Calculated properties

gaseous Fe(acac)2, name: bis(acetylacetonato)iron | binary-encounter-Bethe (BEB) theory on G0W0 levels//ωB97X-D3(BJ) (remark: not checked against measurements) | electron-impact ionization rate coefficient (Maxwellian electrons, kT = 2 eV): 1e-15 m³/s | electron-impact ionization rate coefficient (Maxwellian electrons, kT = 3 eV): 7.1e-15 m³/s | electron-impact ionization rate coefficient (Maxwellian electrons, kT = 5 eV): 4.4e-14 m³/s | electron-impact ionization rate coefficient (Maxwellian electrons, kT = 10 eV): 2.3e-13 m³/s
C interstitial near the nitrided SiO$_2$/4H-SiC interface on the polar faces, 2.2 Å into the amorphous SiO2 from interface 2, the C face, (000-1), of 4H-SiC against nitrided SiO2, bonded to 1 O + 1 Si at charge +2, bonded to 1 O + 2 Si at charge -2 | HISS (remark: one site in one model; a metastable level in HSE06; includes a wider rearrangement of the stack; its rebonding leaves an atom further out short of a bond; the defect moves or rebonds away from this site; not converged with the cell's size; the same calculation in HSE06 missed its lab check) | transition level above valence band of 4H-SiC (0/-1): 3.65 eV | transition level above valence band of 4H-SiC (-1/-2): 3.62 eV
amorphous InGaZnO$_4$ bearing 6.9 OH groups per square nanometer, surface O atom (bonded to Ga, and to Al of the adsorbate; accepting an H bond from O; 1.2 Å below the adsorbate-free surface's top heavy atom) beside the adsorbed product of the step O-H* + O-AlEt2* → (O)2AlEt* + C2H6 (earlier: AlEt3 monomer binds at O-H and loses Et as C2H6), adsorption density 0.86 nm⁻² | PBEsol ΔSCF on r2SCAN+rVV10 geometries (remark: its lab check passed, but had no case like this; one small patch, and a learned potential made the glass; the surface is metastable, as it has a lower form; the product may have lower forms) | core-level O 1s binding energy (from the vacuum level of the adsorbate-free surface, calibrated to one measured line): 534.51 eV | core-level O 1s binding-energy shift (relative to the substrate's own line): -0.14 eV
NH$_2$/H-terminated GaN(10$\bar{1}$0) (NH$_2$ on every top Ga, H on every top N) with 2.0 NH$_2$ nm⁻² exchanged for Cl, reaction NH2(surface) + 1/2 Cl2(g) → Cl(surface) + 1/2 N2(g) + H2(g), 0.99 nm² slab cell | r2SCAN+rVV10 (remark: not checked against measurements) | mean reaction energy (from zero up to this coverage): -1.12 eV
(11$\bar{2}$0) face of AlN, otherwise bare, reaction Cl* + H* → HCl(g) (recombinative desorption) at two bonded surface atoms (Al-Cl and N-H), A$_{cell}$ = 1.07 nm² | r2SCAN+rVV10 | zero-point correction to the reaction energy (to the separated products): -0.14 eV
wurtzite zinc oxide (No. 186), Zn-site vanadium, spin-polarized, total moment 0 μB at charge state +3 and 1 μB at charge state +2 | DD-r2SCAN + one-dimensional multiphonon theory with HSE06 coupling (remark: from an extrapolated curve; other routes probably dominate; depends on where the coupling is taken; such values missed their lab check badly, and real capture can be far faster) | direct multiphonon capture cross-section at 300 K (electron capture at charge +3): 2e-20 cm²
amorphous TiSi2O6, one N2 molecule, at one cell's bottleneck, in a ring of 3 Ti, 3 Si and 6 O atoms, centred 2.08 Å from the nearest atom of the undisturbed glass, closest contact N to O 2.59 Å, at the transition state | r2SCAN+rVV10 (remark: a learned potential made the glass) | Bader charge of the molecule: -0.04 e | bond length in the molecule: 1.112 Å | largest displacement of an atom of the glass: 0.52 Å | strain energy of the glass: 0.49 eV
chemisorbed atomic F layer on the W(110) surface, θ_F = 10.5 atoms/nm² | RPBE on rescaled rev-vdW-DF2 geometries (remark: the same calculation in rev-vdW-DF2 missed its lab check on pure metals) | mean adsorption energy per F atom (F taken from gaseous HF minus ½ H2, negative if exothermic): -0.91 eV
InAlP2 (P-4m2) with Cd on 12.5% of the Al sites (1.4×10²¹ cm⁻³), ordered alloy, periodic array of neutral dopants, at the undoped r2SCAN lattice, no spin-orbit coupling | LAK on r2SCAN geometries (remark: not checked against measurements) | Fermi level below the valence band edge (undoped host with as many holes in jellium): 0.279 eV
a-GaZnO (Ga:Zn = 1:5), Zn atom (neighbours O at 1.87, 1.90 and 2.17 Å; H at 1.62 Å; nearest metal Zn at 2.95 Å; 1.62 Å from the defect) at an O vacancy holding one H (charge +1; as H on metal; the missing O was bonded to 1 Ga and 2 Zn; nearest metals Zn at 1.7 Å, Zn at 1.8 Å, Ga at 2.9 Å, Zn at 3.0 Å and Zn at 3.5 Å) | LAK on r2SCAN geometries (remark: such values missed their lab check; a learned potential made the glass) | quadrupole coupling C_Q of ⁶⁷Zn: 32.7 MHz | field-gradient asymmetry η: 0.43
HF$_2$⁻ attack on a SiF$_3$-Ge(SiH$_3$)$_3$ cluster representing SiGe with Si–Ge bond rupture in aqueous medium, associative pathway, 3 additional explicit waters, etchant concentration 1 mol/L | LC-ωPBE-D3(BJ)/SMD//B3LYP-D4 (remark: this method missed its lab check; the change with temperature is unreliable; the vibrations don't confirm a saddle; ωB97M-V's barriers for Ge and SiGe are far above those from measured etch rates) | log10 of the Eyring rate per bond in s⁻¹ (80 °C, 1 mol/L of etchant): 7.1
hydrogen-terminated germanium (100)-(2×1) with one hydrogen atom at each end of every dimer, band of the skeletal bend at N bonded to two C and Ge (mixed with the motion of the slab's own bonds; skeletal bend at Ge bonded to three Ge and N; the lower in wavenumber of 2 such; one mode per cell) at the reacting site after the step Ge-H* + Hf(NEtMe)4 → Ge-NEtMe* + HfH(NEtMe)3, 1.3 nm² per periodic cell | r2SCAN+rVV10 (remark: not checked against measurements; the product may have lower forms) | infrared intensity (per cell, field normal to the surface): 0.0 km/mol
amorphous indium gallium zinc oxide with an atomic ratio of In:Ga:Zn = 2:3:1, Ga atom (with a share of the trapped electrons; neighbours O at 1.82, 1.87 and 1.99 Å; nearest metal In at 2.71 Å; 1.54 Å from the defect) at an O vacancy (charge 0; the missing O was bonded to 2 In and 1 Ga; nearest metals Ga at 1.5 Å, In at 1.7 Å, In at 2.5 Å, Ga at 2.8 Å and Zn at 3.1 Å) | r2SCAN (remark: such values missed their lab check; a learned potential made the glass) | quadrupole coupling C_Q of ⁷¹Ga: 21.6 MHz | field-gradient asymmetry η: 0.08
rutile tin dioxide, Zn–Sb defect pair (ZnSn–SbSn), charge +1, spin 1, about C1 symmetry, nucleus: Sn with 6 O at 2.03 to 2.08 Å, 4.68 Å from the atom with the most spin | HSE06 | net spin on the atom (in its Voronoi cell): -0.001 electrons | net s spin on the atom (in its PAW sphere): -0.001 electrons | net p spin on the atom (in its PAW sphere): -0.001 electrons
a-InZnO (In:Zn = 5:1), O atom (neighbours In at 2.10 Å (which has 5 O), In at 2.11 Å (6 O), In at 2.14 Å (5 O), In at 2.34 Å (6 O); 2.11 Å from the defect) at an O vacancy (charge +2; the missing O was bonded to 4 In; nearest metals In at 2.1 Å, In at 2.4 Å, In at 2.6 Å, In at 3.1 Å and In at 3.1 Å), smeared by 1 eV, energy axis anchored to the peak position measured for ZnO | r2SCAN with a full core hole (remark: not checked against measurements; a learned potential made the glass) | peak cross-section of the O K-edge absorption (1st of 3 peaks): 1.25 Mb | peak cross-section of the O K-edge absorption (2nd of 3 peaks): 0.65 Mb | peak cross-section of the O K-edge absorption (3rd of 3 peaks): 0.51 Mb
overlayer of Al$_2$O$_3$ on (001)-oriented GaAs terminated by gallium atoms, O atom (bonded to 1 Al at 1.81 Å and 2 Ga at 1.91 Å; 1.9 Å from the defect's centre; 0.3 Å into the amorphous Al2O3 from the interface) at a Ga dangling bond (backed by two As and one O) (charge 0; spin moment 1 μB; 0.5 Å into the GaAs from the interface) in a stack | HSE06 (remark: one small model of the interface) | intrinsic-atomic-orbital (IAO) charge of O (ground state): -0.80 e
cation-codoped polar orthorhombic ZrO$_2$ containing Si (3.12% of cation sites) and Ce (3.12% of cation sites), cell and ions relaxed to zero stress, single Zr$_{30}$SiCeO$_{64}$ SQS cell | HSE06 on r2SCAN+rVV10 geometries (remark: not checked against measurements) | calculated band gap (counting any defect levels): 3.96 eV
cobalt disilicide (No. 225), CaF2-type, under uniaxial tensile stress along [211] | r2SCAN | transverse strain (along [01-1], at 1% tensile strain): -0.4 % | transverse strain (along [01-1], at 2.5% tensile strain): -1.1 % | transverse strain (along [01-1], at 5% tensile strain): -2.5 % | transverse strain (along [01-1], at 7.5% tensile strain): -4.1 %
a shorted capacitor of tetragonal (P4mm) BaTiO3 (001) between Pt(001) electrodes, 17 cation planes thick, ending in BaO, fcc Pt strained to fit the film, abrupt single-domain model, with Pb in place of all the outermost cations at its top interface, polarized away from the top interface | PBEsol on r2SCAN+rVV10 geometries (remark: not checked against measurements) | shift of the top interface's electron barrier from the stoichiometric interface's: 0.21 eV
reaction cyclo[C(CH)CCCHCH]* → cyclo[CCCCHCH]* + CH* on Al-terminated D023-ZrAl3(110) | optB88-vdW//rev-vdW-DF2 (remark: the same calculation in rev-vdW-DF2 missed its lab check) | activation barrier from the adsorbed reactant: 1.63 eV
a 3-atom Bi cluster on bare Si(100), with buckled dimers (p(2×2)), unreacted with the surface | rev-vdW-DF2 (remark: the same calculation in r2SCAN+rVV10 missed its lab check) | energy of the heaped or upright form less the flat-lying form: 0.97 eV
antipolar Pbca ZrO$_2$ co-doped with 6.25% Ta on the cation sublattice and 3.12% N on the anion sublattice, cell and ions relaxed to zero stress, single Zr$_{30}$Ta$_2$O$_{62}$N$_2$ SQS cell | PBEsol (remark: not checked against measurements) | shortest edge of the pseudocubic cell: 5.014 Å | middle edge of the pseudocubic cell: 5.068 Å | longest edge of the pseudocubic cell: 5.238 Å
one Pb atom on free-standing monolayer 1T-PtSe2 with one Se vacancy in the upper face | rev-vdW-DF2 on r2SCAN+rVV10 geometries (remark: the same calculation in r2SCAN+rVV10 missed its lab check; may not be converged) | binding energy (at its deepest site, against the free atom, positive if bound): 3.67 eV | energy relative to the free atom (at the transition state for passing through): -1.03 eV | energy relative to an adatom on the pristine sheet (at its deepest site): -2.01 eV | energy relative to an adatom on the pristine sheet (at the transition state for passing through): 0.63 eV
LaCl3(10-10), reaction La* + 3 Cl* + 3 HI(g) → La vacancy + LaI3(g) + 3 HCl(g) at a top La atom (originally bonded to 8 Cl), 1.96 nm² cell | RPBE//r2SCAN+rVV10 (remark: r2SCAN+rVV10 missed its lab check on which materials etch) | overall reaction energy per atom removed: 2.37 eV